First-principles data

PBEsol ΔSCF on r2SCAN+rVV10 geometries gives an N atom (in C12H29N3Ta; bonded to 2 C and Ta) of the adsorbed product of the step O-H* + Ta(NtBu)(NEt2)3 → O-Ta(NtBu)(NEt2)2* + HNEt2 on surface-hydroxylated m-HfO₂(001) (7.6 OH_br/nm²) (surface coverage 0.95 nm⁻²) (remark: not checked against measurements; the product may have lower forms) a N 1s core-level shift relative to N bonded to 2 C and Ta in gas-phase Ta(NtBu)(NEt2)3 of -0.26 eV.

PBEsol ΔSCF on r2SCAN+rVV10 geometries predicts that an N atom (in a molecule with no bond to the surface; bonded to H, C and N; donating an H bond to O) of intact adsorbed 1,2,4-triazole on Si(100)-(2×1), with one OH and one H on each dimer, and every OH on the same side of the row (coverage 0.85 per nm²) (remark: not checked against measurements; the surface is metastable, as it has a lower form) has a core-level N 1s binding-energy shift (relative to N bonded to H, C and N in gaseous triazole) of -1.77 eV.

PBEsol ΔSCF on HSE06 geometries predicts that an N atom (bonded to 4 Ga at 1.94 to 2.08 Å; 3.1 Å from the defect's centre; 6.0 Å into the GaN from the interface at the N face (000-1) of GaN) at an N vacancy (charge -1; 6.0 Å into the GaN from the interface at the N face (000-1) of GaN) in a stack of Si₃N₄/GaN structure with polar interfaces (remark: atoms' shifts narrowly missed their lab check; one small model of the interface) has an E_B(N 1s) − ⟨E_B⟩(N 1s inside defect-free GaN) of -0.43 eV, an initial-state component of the N 1s binding-energy shift, referenced to the average peak position inside the pristine GaN of -0.28 eV and a core-hole screening term in the nitrogen 1s photoemission shift from the mean line inside the GaN before the defect is introduced of -0.15 eV.

r2SCAN ΔSCF on r2SCAN+rVV10 geometries gives an N atom (bonded to 2 C and Hf, and to Ga of the surface; one of 2 alike) of intact adsorbed Hf(NMe2)4 on clean GaAs(110) (surface coverage 0.74 nm⁻²) (remark: not checked against measurements) a N 1s XPS chemical shift vs. N bonded to 2 C and one Hf in gaseous tetrakis(dimethylamido)hafnium of 0.77 eV, an initial-state contribution to the N 1s core-level shift relative to N bonded to 2 C and Hf in gas-phase Hf(NMe2)4 of 2.47 eV and a final-state (FS) term of the N 1s CLS vs. N coordinated by 2 C and Hf in a free TDMAH molecule of -1.70 eV.

PBEsol ΔSCF on r2SCAN+rVV10 geometries gives an N atom (in C4H13HfN2O; bonded to 2 C and Hf) of the adsorbed product of the step O-Hf(NMe2)3* + H2O → O-Hf(NMe2)2(OH)* + HNMe2 (earlier: Hf(NMe2)4 binds at O-H and loses NMe2 as HNMe2) on hydroxylated monoclinic ZrO2(-111), with 4.5 bridging OH per nm² (coverage 0.75 per nm²) (remark: not checked against measurements; the product may have lower forms) a N 1s XPS chemical shift vs. N bonded to 2 C and one Hf in gaseous tetrakis(dimethylamido)hafnium of -0.57 eV.

r2SCAN ΔSCF on r2SCAN+rVV10 geometries predicts that an N atom (in C11H22HfN3; bonded to 2 C and Hf, and to Si of the surface; one of 2 alike) of reacted HfCp(NMe2)3 (split into C11H22HfN3 (on N and Si) and H (on N)) on bare β-Si₃N₄ (0001) surface (surface coverage 0.67 nm⁻²) (remark: not checked against measurements; the surface is metastable, as it has a lower form; other products may be lower) has a N 1s core-level shift (CLS) vs. N bonded to 2 C and Hf in gas-phase CpHf(NMe2)3, averaged over 3 such atoms of 1.75 eV, an initial state contribution to the N 1s XPS shift relative to N bonded to 2 C and Hf in HfCp(NMe2)3 vapour, mean of 3 such atoms of 2.78 eV and a ΔE_FS, final-state part of the N 1s CLS referenced to N bound to 2 C and Hf in gaseous CpHf(NMe2)3, mean of 3 such atoms of -1.03 eV.

r2SCAN ΔSCF predicts that nitrogen on the oxygen site complexed with tantalum on the hafnium site in hafnium zirconate (HfZrO₄) (space group Pc) (polar orthorhombic phase, Hf and Zr in alternate (001) planes, charge -2, on the O site with 2 Hf at 2.13 to 2.25 Å and 2 Zr at 2.13 to 2.26 Å, atom: N with 1 Ta at 1.98 Å, 2 Zr at 2.15 to 2.21 Å and 1 Hf at 2.21 Å, part of the defect) (remark: such values missed their lab check) has a N 1s core-level shift with respect to N_O in the -1 charge state of 0.30 eV, an initial-state contribution to the N 1s core-level shift relative to substitutional N on the O site in charge state -1 of 0.35 eV and a N 1s XPS shift due to final-state effects (referenced to nitrogen substituting for oxygen in the -1 charge state) of -0.05 eV.

PBEsol ΔSCF on HSE06 geometries predicts that an N atom (bonded to 2 Si at 1.74 to 1.75 Å and 1 Al at 1.90 Å; 0.0 Å from the defect's centre; 1.1 Å into the amorphous Si3N4 from the interface at the metal face (0001) of Al0.25Ga0.75N) at an N dangling bond (backed by two Si and one Al) (charge -1; 1.1 Å into the amorphous Si3N4 from the interface at the metal face (0001) of Al0.25Ga0.75N) in a stack of Si₃N₄/Al₀.₂₅Ga₀.₇₅N structure with polar interfaces (remark: atoms' shifts narrowly missed their lab check; one small model of the interface; includes this model's interface dipole) has an E_B(N 1s) − ⟨E_B⟩(N 1s inside defect-free Al₀.₂₅Ga₀.₇₅N) of -1.04 eV, an initial-state component of the N 1s binding-energy shift, referenced to the average peak position inside the pristine Al₀.₂₅Ga₀.₇₅N of -1.52 eV and a core-hole screening term in the nitrogen 1s photoemission shift from the mean line inside the Al₀.₂₅Ga₀.₇₅N before the defect is introduced of 0.48 eV.

RPBE ΔSCF on r2SCAN+rVV10 geometries predicts that an N atom (bonded to 2 C and Si) of intact adsorbed SiMe2(NMe2)2 on bare Al(111) (coverage 0.91 per nm²) (remark: not checked against measurements; the hole is probably overscreened in this small cell; a charge-transfer final state, so the main line may lie higher) has a vacuum-referenced N 1s binding-energy shift (work function of the adsorbate-free surface added) vs. gas-phase SiMe2(NMe2)2 (N bonded to 2 C and Si) of 0.50 eV.

PBEsol ΔSCF on r2SCAN geometries predicts that an N atom (bonded to 6 Ti at 2.06 to 2.13 Å; 3.5 Å from the defect's centre; 2.1 Å into the electrode from the electrode's outer plane) at interstitial H (3.2 Å into the electrode from the electrode's outer plane) in a stack of TiN(001)/a-HfO₂/TiN(001) stack (remark: atoms' shifts narrowly missed their lab check; one small model of the interface; the stack has a lower, rebuilt form) has a N 1s core-level shift (CLS) referenced to the same atom in the defect-free cell of -0.06 eV, an initial-state component of the N 1s CLS vs. the same atom in the defect-free cell of -0.04 eV and a final-state component of the N 1s CLS vs. the same atom in the defect-free cell of -0.02 eV.

RPBE ΔSCF on r2SCAN+rVV10 geometries predicts that an N atom (in C3H10NSi; bonded to H and Si, and to Si of the surface) of reacted SiMe3(NHSiMe3) (split into C3H9Si (on Si) and C3H10NSi (on Si)) on clean (010) face of orthorhombic NiSi (Pnma, shortest axis b) (surface coverage 0.44 nm⁻²) (remark: not checked against measurements; the thin slab distorts; the surface is metastable, as it has a lower form; other products may be lower) has a core-level N 1s binding-energy shift (relative to N bonded to H and 2 Si in gaseous SiMe3(NHSiMe3), after adding the adsorbate-free surface's work function) of -1.25 eV.

PBEsol ΔSCF on r2SCAN+rVV10 geometries gives an N atom (bonded to 2 C and Zr, and to Al of the surface) of intact adsorbed ZrCp(NMe2)3 on amorphous Al2O3 with 7.2 OH per nm² (coverage 0.45 per nm²) (remark: not checked against measurements; one small patch, and a learned potential made the glass; the surface is metastable, as it has a lower form; at best metastable, as a reacted form is lower; a bond of the surface opens) a core-electron binding-energy shift, N 1s, relative to N bonded to 2 C and Zr in ZrCp(NMe2)3 gas, averaged over 3 such sites of 0.70 eV.

r2SCAN ΔSCF on HSE06 geometries gives an N atom (bonded to 1 Si at 1.70 Å and 3 Ga at 2.03 to 2.08 Å; bonded to the added Si; 1.3 Å into the GaN from the interface at the Ga face (0001) of GaN) at a Ga dangling bond (backed by three N) with Si in place of the Ga (charge +2; 1.3 Å into the GaN from the interface at the Ga face (0001) of GaN) in a stack of SiO2 on the polar faces of GaN (remark: atoms' shifts narrowly missed their lab check; one small model of the interface) a N 1s core-level shift (CLS) referenced to the same atom in the defect-free cell of 1.80 eV.

r2SCAN ΔSCF on r2SCAN+rVV10 geometries predicts that an N atom (bonded to 2 C, and to Zn of the surface) of intact adsorbed pyridine on fluorinated wurtzite ZnO(101̄0) with 11.9 F per nm² (surface coverage 0.75 nm⁻²) (remark: not checked against measurements; the surface is metastable, as it has a lower form; a bond of the surface opens) has a N 1s core-level shift vs. N bonded to 2 C in gas-phase pyridine of 1.94 eV, an initial-state part of the N 1s shift (relative to N bonded to 2 C in gaseous pyridine) of 3.17 eV and a final-state (screening) part of the N 1s shift (relative to N bonded to 2 C in gaseous pyridine) of -1.23 eV.

r2SCAN ΔSCF on HSE06 geometries gives an N atom (bonded to 4 Ga at 1.94 to 1.96 Å; 3.2 Å from the defect's centre; 3.5 Å into the GaN from the interface at the N face (000-1) of GaN) at an N vacancy (charge 0; spin moment 1 μB; 3.6 Å into the GaN from the interface at the N face (000-1) of GaN) in a stack of pseudomorphic Al0.25Ga0.75N on GaN(0001) (remark: atoms' shifts narrowly missed their lab check; one small model of the interface; the alloy is an ordered stand-in; the mean of any spin-split line) an E_B(N 1s) − ⟨E_B⟩(N 1s inside defect-free GaN) of -0.15 eV.